Calculated properties

Q: What does r2SCAN meta-GGA give for BaZr(BO3)2 (barium zirconium borate) (#148)?
A: The αe is 5.03, the binding energy of the electron polaron is 293 meV, the conduction-band polaron mass is 6.6 m0, the dimensionless Fröhlich hole–phonon coupling constant is 7.40 and the mean polar LO phonon energy is 56 meV.

Task: estimate the r2SCAN meta-GGA result for O15P4SiY2 (#18).
Answer: αe 2.62, binding energy of the electron polaron 187 meV, conduction-band polaron mass 0.95 m0, dimensionless Fröhlich hole–phonon coupling constant 8.01 and mean polar LO phonon energy 69 meV

Q: What does r2SCAN meta-GGA give for Bi2Ge2O7 (#12)?
A: The αe is 2.20, the binding energy of the electron polaron is 119 meV, the conduction-band polaron mass is 0.81 m0, the dimensionless Fröhlich hole–phonon coupling constant is 3.47, the E_bind of the hole polaron is 190 meV and the polaronic hole mass is 2.9 m0.

Task: estimate the r2SCAN meta-GGA result for KAgF4 (potassium tetrafluoroargentate(III)) (#140).
Answer: αe 10.5, dimensionless Fröhlich hole–phonon coupling constant 8.62 and mean polar LO phonon energy 29 meV

Q: What does r2SCAN meta-GGA give for BaGa4O12Sb2 (#87)?
A: The αe is 1.88, the binding energy of the electron polaron is 108 meV, the conduction-band polaron mass is 0.46 m0, the dimensionless Fröhlich hole–phonon coupling constant is 5.25, the E_bind of the hole polaron is 319 meV and the polaronic hole mass is 12 m0.

Q: What does r2SCAN meta-GGA give for Zn2SnSiAs4 (I-4)?
A: The αe is 0.066, the binding energy of the electron polaron is 2.1 meV, the conduction-band polaron mass is 0.070 m0, the dimensionless Fröhlich hole–phonon coupling constant is 0.143, the E_bind of the hole polaron is 4.4 meV and the mean polar LO phonon energy is 31 meV.

Q: What does r2SCAN meta-GGA give for IrAsP (P21/c)?
A: The αe is 0.312, the binding energy of the electron polaron is 12 meV, the conduction-band polaron mass is 1.1 m0, the dimensionless Fröhlich hole–phonon coupling constant is 0.188, the E_bind of the hole polaron is 7.1 meV and the polaronic hole mass is 0.38 m0.

Task: estimate the r2SCAN+rVV10 and r2SCAN result for Sr2CaBiN (P4/mmm).
Answer: αe 0.521, binding energy of the electron polaron 17 meV, conduction-band polaron mass 0.14 m0, dimensionless Fröhlich hole–phonon coupling constant 0.696, E_bind of the hole polaron 22 meV and polaronic hole mass 0.31 m0

Q: What does r2SCAN meta-GGA give for AsCaO6Ta (#163)?
A: The αe is 2.98, the binding energy of the electron polaron is 204 meV, the conduction-band polaron mass is 1.7 m0 and the mean polar LO phonon energy is 68 meV.

Task: estimate the r2SCAN meta-GGA result for Ba2InLaO5 (#36).
Answer: αe 2.07, binding energy of the electron polaron 112 meV, conduction-band polaron mass 0.65 m0, dimensionless Fröhlich hole–phonon coupling constant 8.36 and mean polar LO phonon energy 53 meV

Q: What does r2SCAN meta-GGA give for N2Si (#205)?
A: The αe is 0.918, the binding energy of the electron polaron is 104 meV, the conduction-band polaron mass is 0.79 m0, the dimensionless Fröhlich hole–phonon coupling constant is 1.04, the E_bind of the hole polaron is 118 meV and the mean polar LO phonon energy is 112 meV.

Q: What does r2SCAN meta-GGA give for LiSbF4 (lithium tetrafluoroantimonate) (#198)?
A: The αe is 11.8 and the mean polar LO phonon energy is 36 meV.